First-principles data

Within HSE06 hybrid DFT, oxygen incorporated on the fluorine sublattice (OF) in a sheet of CuF3 (1/24 substitution) is found to have a lattice constant a of 5.030 Å, a height between the outermost atoms of 2.106 Å, a mean distance from the doped site to its 2 nearest neighbours of 1.944 Å and a change in area per atom of 0.230 %.